Task: estimate the scalar-relativistic r²SCAN result for the Fe–Au pair (neutral atoms, isolated) (lowest electronic state found, head-on collision, by centre-of-mass energy) (remark: not checked against measurements).
Answer: r_min at 1000 eV 0.651 angstrom and r_min at 3000 eV 0.474 angstrom

Q: What does scalar-relativistic Hartree-Fock give for the Na–Pt pair (neutral atoms, isolated) (lowest electronic state found, head-on collision, by centre-of-mass energy) (remark: not checked against measurements)?
A: The r_min at 300 eV is 0.765 angstrom, the r_min at 1000 eV is 0.540 angstrom and the r_min at 3000 eV is 0.3711 angstrom.

Q: What does scalar-relativistic CCSD(T) give for an isolated pair of neutral Sn and Pb atoms (lowest electronic state found, head-on collision, by centre-of-mass energy) (remark: not checked against measurements; lacks spin-orbit coupling, which matters here)?
A: The r_min at 1 eV is 2.122 angstrom, the r_min at 3 eV is 2.001 angstrom, the r_min at 10 eV is 1.796 angstrom, the r_min at 30 eV is 1.561 angstrom and the r_min at 100 eV is 1.286 angstrom.

Q: What does scalar-relativistic PBE0 give for the K–Tl pair (neutral atoms, isolated) (lowest electronic state found, head-on collision, by centre-of-mass energy) (remark: not checked against measurements; lacks spin-orbit coupling, which matters here)?
A: The r_min at 1 eV is 2.450 angstrom, the r_min at 3 eV is 2.154 angstrom, the r_min at 10 eV is 1.800 angstrom, the r_min at 30 eV is 1.477 angstrom and the r_min at 100 eV is 1.146 angstrom.

Task: estimate the scalar-relativistic MP2 result for the Rb–Pb pair (neutral atoms, isolated) (lowest electronic state found, head-on collision, by centre-of-mass energy) (remark: not checked against measurements).
Answer: r_min at 300 eV 0.984 angstrom, r_min at 1000 eV 0.729 angstrom and r_min at 3000 eV 0.528 angstrom

Q: What does scalar-relativistic Hartree-Fock give for the V–W pair (neutral atoms, isolated) (lowest electronic state found, head-on collision, by centre-of-mass energy) (remark: not checked against measurements; lacks spin-orbit coupling, which matters here)?
A: The r_min at 3 eV is 1.953 angstrom, the r_min at 10 eV is 1.574 angstrom, the r_min at 30 eV is 1.303 angstrom and the r_min at 100 eV is 1.052 angstrom.

Task: estimate the scalar-relativistic r²SCAN result for an isolated pair of neutral N and Pb atoms (lowest electronic state found, head-on collision, by centre-of-mass energy) (remark: not checked against measurements; lacks spin-orbit coupling, which matters here).
Answer: r_min at 1 eV 1.572 angstrom, r_min at 3 eV 1.503 angstrom, r_min at 10 eV 1.362 angstrom, r_min at 30 eV 1.174 angstrom, r_min at 100 eV 0.927 angstrom and r_min at 300 eV 0.702 angstrom

Task: estimate the scalar-relativistic LDA result for the I–Ba pair (neutral atoms, isolated) (lowest electronic state found, head-on collision, by centre-of-mass energy) (remark: not checked against measurements).
Answer: r_min at 1000 eV 0.749 angstrom and r_min at 3000 eV 0.537 angstrom

Task: estimate the scalar-relativistic Hartree-Fock result for an isolated pair of neutral Sr and La atoms (lowest electronic state found, head-on collision, by centre-of-mass energy) (remark: not checked against measurements).
Answer: r_min at 1000 eV 0.705 angstrom and r_min at 3000 eV 0.501 angstrom

Q: What does scalar-relativistic MP2 give for the Ni–Bi pair (neutral atoms, isolated) (lowest electronic state found, head-on collision, by centre-of-mass energy) (remark: not checked against measurements; lacks spin-orbit coupling, which matters here)?
A: The r_min at 30 eV is 1.393 angstrom, the r_min at 100 eV is 1.144 angstrom and the r_min at 300 eV is 0.908 angstrom.

Task: estimate the scalar-relativistic LDA result for an isolated pair of neutral As and Y atoms (lowest electronic state found, head-on collision, by centre-of-mass energy) (remark: not checked against measurements).
Answer: r_min at 1000 eV 0.617 angstrom and r_min at 3000 eV 0.436 angstrom

Q: What does scalar-relativistic Hartree-Fock give for the Li–Tl pair (neutral atoms, isolated) (lowest electronic state found, head-on collision, by centre-of-mass energy) (remark: not checked against measurements)?
A: The r_min at 300 eV is 0.561 angstrom, the r_min at 1000 eV is 0.3644 angstrom and the r_min at 3000 eV is 0.2269 angstrom.